Computed values

According to r2SCAN, LaY3 (space group Pm-3m) (no spin) has a rigidity modulus of 14 GPa and an elastic modulus of 37 GPa.

According to PBE, FeB (iron monoboride) (space group I41/amd) has a rigidity modulus of 163.2 GPa and an elastic modulus of 411 GPa. Measurements on FeB (Pnma) find a Young's modulus of 343 GPa (298 K).